DFT results

beta-SnLi in I41/amd, neutral Sn vacancy (site 1 of 2), 24-atom cell, Li-rich growth conditions | AM05 (remark: doubtful: it includes the strain energy of another functional's geometry) | formation energy E_f 0.44 eV
Cu5Sc in F-43m, neutral Cu vacancy (16-fold site), 48-atom cell, Cu-rich growth conditions | vdW-DF3-opt1 (remark: doubtful: it includes the strain energy of another functional's geometry) | formation energy E_f 1.34 eV
WRu3 in I4/mmm | GGA-PBEsol | bulk modulus 339 GPa
Ir5Mn, slab model of the (010) surface, ~11 Å thick, outermost Ir replaced by Rh | r²SCAN (remark: doubtful) | work function φ 4.85 eV
CaFAt in P4/nmm, sheet, 1 layer | PET-MAD-S 1.6+D3(BJ) (machine-learned potential) | formation enthalpy -2.99 eV atom⁻¹
CoNi3Ge2Si2 in Amm2 | GGA-PBEsol | D(E) averaged from about 0.4 eV below to about 0.4 eV above EF 0.275 states/eV per atom
SrPd2ZnGa in I-4m2, neutral O interstitial, 25-atom cell, from the pure elements | HSE (remark: doubtful: it includes the strain energy of another functional's geometry) | formation energy E_f -2.21 eV
Pd2Ga2Al in P-3m1, (11-20) surface, 8.4 Å film | GGA-PBEsol | work function φ 4.74 eV
Cu5PdY6(010) surface in Cmmm, film thickness 21.8 Å | GGA-PBEsol | D(E) averaged from about 0.2 eV below to about 0.2 eV above EF 0.729 states/eV per atom
Ni3PtSc4(11-20) surface in R-3m, film thickness 8.9 Å | r²SCAN (remark: doubtful) | D(E) averaged from about 0.2 eV below to about 0.2 eV above EF 0.530 states/eV per atom
Mg5Rh4In in P4/mmm, (110) surface, 4.4 Å film | HSE | D(E) averaged from about 0.2 eV below to about 0.2 eV above EF 0.526 states/eV per atom
TaCu3Te4 in P-43m, P incorporated on the Te sublattice, 1/16 substitution | r²SCAN | cell length a 5.935 Å | ⟨d⟩ from the doped site to its 4 NNs 2.318 Å | relative variation of the volume per atom -1.318 %